First-principles data

With mBEEF, we obtain for PtCu2Al2 intermetallic (space group No. 8) a DOS within ~0.2 eV of E_F of 0.251 states/eV per atom.